Calculated properties

- In3GaAl4P8 (space group P3m1, No. 156), neutral Ga-on-In antisite (site 1 of 3), 48-site supercell, all Δμ = 0 relative to the elemental phases: GGA-PBEsol formation energy -0.53 eV
- NaZn2AlSeS3 (space group Cm, No. 8): r²SCAN elastic Debye temperature 301.8 K
- Ba2MgGa4Al3 (space group P-4m2): SOGGA density of states within about 0.4 eV of the Fermi level 0.314 states/eV per atom
- CsLiHgSe2 (space group I-4m2), Mg substituting for Li, 1 in 5: r2SCAN+rVV10 substitution energy 0.78 eV
- In2Ga5AlP8 (space group P3m1), neutral P vacancy (site 6 of 8), 48-atom cell: r²SCAN largest spin moment on one atom 0.098 μB
- Ba2LaRuS3O3 (space group Fmm2, No. 42): r²SCAN volume 20.9 Å³/atom
- Pt5NiAs (space group Pmmm, No. 47), substitutional Ge on the As site, site fraction 1/4: r²SCAN (remark: doubtful: the run may have ended in a false, metastable or unconverged electronic or spin state) substitution energy -0.74 eV
- K3Rb2AuO2Te (space group P-4m2, No. 115): GGA-PBEsol mean electronic relative permittivity 3.437, long-wavelength refractive index (mean over directions) 1.854
- TiNb6Ga (space group Amm2, No. 38), substitutional Al on the Ga site, site fraction 1/4: GGA-PBEsol density of states within about 0.4 eV of the Fermi level 1.016 states/eV per atom
- LiCa2Y3S6 (space group C2/m): HSE bulk modulus 70 GPa
- Zr4Ti2NbBi (space group Amm2, No. 38): r2SCAN+SOC volume 21.2 Å³/atom
- NaBaTa2O6 (space group Cmmm, No. 65), neutral O vacancy (site 2 of 2), 30-site supercell, all Δμ = 0 relative to the elemental phases: r²SCAN formation energy 7.02 eV
- InBi3S2SeTe3 (space group Imm2, No. 44): GGA-PBEsol formation energy -0.11 eV/atom
- Sr3As2 (space group Immm, No. 71), (100) face, t_film = 9.1 Å: mTASK ionization potential 2.13 eV
- PdZnF6 (space group R-3, No. 148), (11-20) face, t_film = 5.0 Å: r2SCAN+D3(BJ) electron affinity 7.19 eV
- anticotunnite Mg2Si, substitutional Sb on the Si site, site fraction 1/16: HISS density of states within about 0.4 eV of the Fermi level 0.110 states/eV per atom